Computed values

Task: estimate the DFT-PBEsol result for Ni2BaPAs (I4mm, No. 107) (+1% biaxial strain in the (001) plane, other dimensions held).
Answer: average nearest-neighbor distance 2.486 Å, shortest Ni–neighbor distance in the first coordination shell 2.233 Å and maximum distance from Ni to its first-shell neighbors 2.341 Å

Q: What does DFT-PBEsol give for Co3Ru (R-3m, No. 166) (-3% biaxial strain in the (0001) plane, other dimensions held)?
A: The average nearest-neighbor distance is 2.420 Å, the shortest Co–neighbor distance in the first coordination shell is 2.407 Å and the maximum distance from Co to its first-shell neighbors is 2.530 Å.

Q: What does DFT-PBE give for AlInPAs (R3m, No. 160) (+6.75% shear strain between [1-100] and [0001])?
A: The average nearest-neighbor distance is 2.493 Å, the shortest P–neighbor distance in the first coordination shell is 2.462 Å and the maximum distance from P to its first-shell neighbors is 2.582 Å.

Q: What does DFT-PBE give for NdLa (R-3m) (+1.5% biaxial strain in the (0001) plane, other dimensions held)?
A: The average nearest-neighbor distance is 3.715 Å, the shortest La–neighbor distance in the first coordination shell is 3.715 Å and the maximum distance from La to its first-shell neighbors is 3.737 Å.

Task: estimate the DFT-PBEsol result for Cs2AgInBr6 (Fm-3m) (on the lattice of Cs2AgInCl6).
Answer: average nearest-neighbor distance 2.807 Å and mean Br-site bond distance (CN = 2) 2.595 Å

Task: estimate the DFT (r2SCAN) result for Cu2ThGe2 (I4/mmm, No. 139) (on the lattice of ThPt2Ge2).
Answer: average nearest-neighbor distance 2.673 Å and mean Cu-site bond distance (CN = 4) 2.514 Å

Task: estimate the DFT-PBEsol result for Sn2MgO3 (Cmc21, No. 36) (on the lattice of MgZn2O3).
Answer: average nearest-neighbor distance 2.014 Å and mean Sn-site bond distance (CN = 4) 2.217 Å

Task: estimate the DFT-PBE result for Al3Zr10As3 (P-62m, No. 189) (on the lattice of Zr10Al3Sb3).
Answer: average nearest-neighbor distance 2.856 Å and mean As-site bond distance (CN = 11) 3.054 Å

Task: estimate the DFT-PBE result for Co3Ni4Cu (P4mm) (+2% uniaxial strain along [100], other dimensions held).
Answer: average nearest-neighbor distance 2.476 Å, shortest Co–neighbor distance in the first coordination shell 2.442 Å and maximum distance from Co to its first-shell neighbors 2.588 Å

Q: What does DFT-PBE give for PbZrS3 (Pnma) (-3.6% biaxial strain in the (010) plane, other dimensions held)?
A: The average nearest-neighbor distance is 2.582 Å, the shortest S–neighbor distance in the first coordination shell is 2.493 Å and the maximum distance from S to its first-shell neighbors is 2.931 Å.

Task: estimate the DFT-PBE result for willemite-II Si3N4 (I-43d) (+3% uniaxial strain along [001], other dimensions held).
Answer: average nearest-neighbor distance 1.770 Å, shortest Si–neighbor distance in the first coordination shell 1.769 Å and maximum distance from Si to its first-shell neighbors 1.775 Å

Task: estimate the DFT-PBE result for GeSi2O6 (C2, No. 5) (+2.4% biaxial strain in the (001) plane, other dimensions held).
Answer: average nearest-neighbor distance 1.646 Å, shortest Ge–neighbor distance in the first coordination shell 1.754 Å and maximum distance from Ge to its first-shell neighbors 1.755 Å

Q: What does DFT-PBE give for AlTi3B (Pm-3m, No. 221) (on the lattice of Ti3AlC)?
A: The average nearest-neighbor distance is 2.263 Å and the mean B-site bond distance (CN = 6) is 2.090 Å.

Task: estimate the DFT (r2SCAN) result for a sheet of HfTe2I2.
Answer: average nearest-neighbor distance 2.843 Å, vertical distance between the top and bottom atoms 4.738 Å, lattice parameter a 7.442 Å, b 13.41 Å and mean Hf-site bond distance (CN = 8) 2.999 Å

Q: What does DFT-PBE give for Sn8CuAu (C222, No. 21) (+1.6% uniaxial strain along [010], other dimensions held)?
A: The average nearest-neighbor distance is 2.834 Å, the shortest Sn–neighbor distance in the first coordination shell is 2.822 Å and the maximum distance from Sn to its first-shell neighbors is 3.166 Å.

Task: estimate the DFT-PBEsol result for NbInC2 (P63mc, No. 186).
Answer: average nearest-neighbor distance 2.047 Å, lattice parameter a 3.558 Å and unit cell dimension c 10.94 Å

Task: estimate the DFT (r2SCAN) result for ScLu2YO6 (R3, No. 146) (+1% biaxial strain in the (11-20) plane, other dimensions held).
Answer: average nearest-neighbor distance 2.165 Å, shortest Y–neighbor distance in the first coordination shell 2.198 Å and maximum distance from Y to its first-shell neighbors 2.423 Å

Task: estimate the DFT-PBEsol result for TaLaBa2O6 (R-3, No. 148) (+2% biaxial strain in the (0001) plane, other dimensions held).
Answer: average nearest-neighbor distance 2.209 Å, shortest Ba–neighbor distance in the first coordination shell 2.768 Å and maximum distance from Ba to its first-shell neighbors 3.203 Å

Task: estimate the DFT-PBE result for caesium hexafluorobismuthate (R-3, No. 148) (+3.6% shear strain between [1-100] and [0001]).
Answer: average nearest-neighbor distance 2.182 Å, shortest Cs–neighbor distance in the first coordination shell 3.176 Å and maximum distance from Cs to its first-shell neighbors 3.458 Å

Task: estimate the DFT-PBE result for AlGaAsSb (P3m1, No. 156) (on the lattice of GaAlPSb).
Answer: average nearest-neighbor distance 2.494 Å and mean As-site bond distance (CN = 4) 2.480 Å

Task: estimate the DFT-PBEsol result for a 2D sheet of Sb2STe2 (+0.75% biaxial strain in its plane).
Answer: average nearest-neighbor distance 2.892 Å, vertical distance between the top and bottom atoms 7.039 Å, shortest Sb–neighbor distance in the first coordination shell 2.692 Å and maximum distance from Sb to its first-shell neighbors 3.133 Å

Task: estimate the DFT-PBEsol result for HgVTi (I4mm, No. 107) (on the lattice of ScVHg).
Answer: average nearest-neighbor distance 2.849 Å and mean Ti-site bond distance (CN = 12) 2.951 Å

Task: estimate the DFT-PBEsol result for Cd4Mg2Se3Te3 (P3m1, No. 156) (on the lattice of Mg2Zn4Se3Te3).
Answer: average nearest-neighbor distance 2.542 Å and mean Cd-site bond distance (CN = 4) 2.602 Å

Q: What does DFT-PBEsol give for a 2D sheet of Ge4P2BrCl (+6% uniaxial strain in its plane, at right angles to a shortest lattice vector, other dimensions held)?
A: The average nearest-neighbor distance is 2.464 Å, the vertical distance between the top and bottom atoms is 8.227 Å, the shortest P–neighbor distance in the first coordination shell is 2.404 Å and the maximum distance from P to its first-shell neighbors is 2.469 Å.

Task: estimate the DFT (r2SCAN) result for a 2D sheet of MoTaSe4 (+2% uniaxial strain in its plane, at right angles to a shortest lattice vector, other dimensions held).
Answer: average nearest-neighbor distance 2.565 Å, vertical distance between the top and bottom atoms 3.302 Å, shortest Se–neighbor distance in the first coordination shell 2.556 Å and maximum distance from Se to its first-shell neighbors 2.609 Å

Q: What does DFT-PBE give for LaY2ScO6 (R3) (+2% uniaxial strain along [11-20], other dimensions held)?
A: The average nearest-neighbor distance is 2.205 Å, the shortest O–neighbor distance in the first coordination shell is 2.120 Å and the maximum distance from O to its first-shell neighbors is 2.641 Å.

Task: estimate the DFT-PBEsol result for trigonal tellurium (remark: doubtful).
Answer: average nearest-neighbor distance 2.926 Å

Q: What does DFT-PBEsol give for GaAlCdS4 (I-4, No. 82) (-3% biaxial strain in the (110) plane, other dimensions held)?
A: The average nearest-neighbor distance is 2.289 Å.

Task: estimate the rev-vdW-DF2 result for MoHfS2Te2 (P3m1, No. 156) (+1.6% biaxial strain in the (0001) plane, other dimensions held).
Answer: average nearest-neighbor distance 2.608 Å, shortest Hf–neighbor distance in the first coordination shell 2.507 Å and maximum distance from Hf to its first-shell neighbors 2.507 Å

Q: What does DFT-PBEsol give for a sheet of B2PN (+3% biaxial strain in its plane)?
A: The average nearest-neighbor distance is 1.599 Å, the vertical distance between the top and bottom atoms is 0.000 Å, the shortest B–neighbor distance in the first coordination shell is 1.486 Å and the maximum distance from B to its first-shell neighbors is 1.600 Å.

Q: What does DFT-PBE give for a 2D sheet of SnMgS2?
A: The average nearest-neighbor distance is 2.502 Å, the vertical distance between the top and bottom atoms is 4.748 Å, the lattice parameter a is 4.031 Å and the mean Mg-site bond distance (CN = 3) is 2.333 Å.

Task: estimate the DFT-PBE result for SnGe7Si2 (R3m, No. 160) (+2% biaxial strain in the (0001) plane, other dimensions held).
Answer: average nearest-neighbor distance 2.505 Å, shortest Si–neighbor distance in the first coordination shell 2.446 Å and maximum distance from Si to its first-shell neighbors 2.645 Å